DFT results

compound; symmetry; system; method; remark; result; expt.
tetragonal MoW3Pt6Au6; I4mm, no. 107; -; GGA-PBE; -; "density 18.83 g/cm³; mean distance to the nearest neighbour 2.788 Å; lattice constant a 5.628 Å; lattice constant c 16.70 Å; mean distance from Mo to its 12 nearest neighbours 2.853 Å; mean distance from W to its 12 nearest neighbours 2.865 Å"; -
cubic CoAl3; Pm-3m, no. 221; (111)-oriented surface, 8.7 Å film; GGA-PBEsol; -; density of states within about 0.2 eV of the Fermi level 0.555 states/eV per atom; -
trigonal TiSiC2; P3m1, no. 156; -; GGA-PBEsol; -; "lattice constant a 3.174 Å; lattice constant c 15.90 Å"; -
hexagonal FeSi; P63/mmc, no. 194; (10-10)-oriented surface, 7.2 Å film; GGA-PBEsol; -; "density of states within about 0.2 eV of the Fermi level 0.937 states/eV per atom; spin polarisation near the Fermi level -18.95 %; largest spin moment on one atom 0.989 μB"; -
orthorhombic ordered BaGe0.5Si0.5; Amm2, no. 38; neutral barium monovacancy (next to 8 Ba, 4 Ge and 3 Si), 28-atom cell, from the pure elements; PET-MAD-S 1.6 (machine-learned potential); -; defect formation energy 2.1 eV; -
rhombohedral Ge5Si9; R3m, no. 160; substitutional bismuth impurity at the germanium site (site 3 of 5), 20% Bi; GGA-PBEsol; doubtful; "net spin moment of the cell 0.394 μB; largest spin moment on one atom 0.066 μB"; -
orthorhombic Cd8SSeTe6; Pmm2, no. 25; neutral cadmium monovacancy (next to 2 Se and 2 Te), 32-atom cell, from the pure elements; PET-OMat-S+D3(BJ) (machine-learned potential); -; defect formation energy 2.3 eV; -
B2 YRh; Pm-3m, no. 221; (110)-oriented surface, 4.8 Å film; GGA-PBEsol; -; surface energy 1.3 J/m2; -
Ba3N; P63/mcm; Y substituting for Ba, 1 in 18; GGA-PBEsol; -; "lattice constant a 7.453 Å; lattice constant c 6.854 Å; mean distance from the doped site to its 2 nearest neighbours 2.177 Å; change in volume per atom -2.907 %"; -
hexagonal LaCu2; P6/mmm, no. 191; (10-11)-oriented surface, 13.2 Å film; MS2; -; work function 3.2 eV; -
rhombohedral Sb; R-3m, no. 166; (0001)-oriented surface, 14.7 Å film; GGA-PBE; -; work function 4.2 eV; Sb (R-3m): work function = 4.7 eV
hexagonal Ta2ZrN3; P-62m, no. 189; (10-10)-oriented surface, 13.7 Å film; optB88-vdW; -; work function 5.1 eV; -
tetragonal ordered PbS0.5Se0.5; P4/mmm, no. 123; (110)-oriented surface, 6.1 Å film; revPBE; -; ionization energy 4.4 eV; -
wurtzite ZnO; -; (10-10)-oriented surface, 11.2 Å film; MACE-MPA-0 (machine-learned potential); -; surface energy 0.9 J/m2; -
monoclinic NbSeSBr2; C2/m, no. 12; substitutional antimony impurity at the sulfur site, 1 in 6; PBE+D3(BJ); -; "lattice constant a 6.572 Å; lattice constant b 11.68 Å; lattice constant c 6.900 Å; mean distance from the doped site to its nearest neighbour 2.532 Å; change in volume per atom 1.753 %"; -
zincblende ZnS; -; (110)-oriented surface, 15.2 Å film; GGA-PBE; doubtful: it includes the strain energy of another functional's geometry; surface energy 0.4 J/m2; -
CrBO3; R-3c; Cl substituting for O, 16.7% Cl; LDA+U; -; "net spin moment of the cell 7 μB; largest spin moment on one atom 2.857 μB"; -
rhombohedral ordered AlP0.5Sb0.5; R3m, no. 160; (11-20)-oriented surface, 8.2 Å film; HSE06@PBE; -; electron affinity 4.0 eV; -
Ca3Ag3AsP2; P-62m; -; r2SCAN+D3(BJ); -; energy of formation -0.9 eV/atom; -
orthorhombic Fe3CoNi2Sn6; Cmmm, no. 65; -; LDA; doubtful: it includes the strain energy of another functional's geometry; energy of formation -0.1 eV/atom; -
La2TaSbO8; Cm; -; GGA-PBE; doubtful; hole mass (harmonic mean over directions) 2.297 m_e; -
trigonal ordered Sn0.5Ge0.5Se2; P-3m1, no. 164; neutral selenium-on-germanium antisite defect, 24-atom cell, from the pure elements; PBE+D3(BJ); -; defect formation energy 0.7 eV; -
HgZnSeSO8; Pm; F substituting for O (site 2 of 6), 1 in 16; GGA-PBE; -; "net spin moment of the cell 0.926 μB; largest spin moment on one atom 0.135 μB"; -
zinc-blende GaAs; F-43m; (110) surface, 4.0 Å film; MS2; -; calculated band gap 1.7 eV; bulk GaAs (F-43m): band gap = 1.43 eV (bulk)
trigonal MgCd3Zn2O6; P3m1, no. 156; -; r2SCAN+D4; doubtful: it includes the strain energy of another functional's geometry; energy of formation -1.6 eV/atom; -
cubic GeC7; P-43m, no. 215; substitutional boron impurity at the germanium site, 1 in 8; r²SCAN; -; substitution energy -4.4 eV; -
rhombohedral ordered Ga0.4Al0.6As; R3m, no. 160; -; GGA-PBE; -; "lattice constant a 4.059 Å; lattice constant c 49.67 Å; density 4.182 g/cm³; mean distance to the nearest neighbour 2.483 Å; shortest distance between two atoms 2.481 Å"; -
trigonal GeSiCSn; P3m1, no. 156; (11-20)-oriented surface, 5.6 Å film; PET-OMat-S (machine-learned potential); -; surface energy 0.9 J/m2; -
tetragonal Ti2Cu; I4/mmm, no. 139; (100)-oriented surface, 7.2 Å film; r²SCAN; -; density of states within about 0.2 eV of the Fermi level 0.981 states/eV per atom; -
trigonal TaWC; P3m1, no. 156; (11-20)-oriented surface, 6.1 Å film; GGA-PBEsol; -; surface energy 3.9 J/m2; -
monoclinic ordered W0.5Mo0.5O3; Pm, no. 6; ultrathin sheet, 2 layers; GGA-PBE; doubtful; electron affinity 7.1 eV; -
ScGa2AlN4; P-42m; Co substituting for Al, 1 in 4; GGA-PBE; -; "net spin moment of the cell 4 μB; largest spin moment on one atom 2.420 μB"; -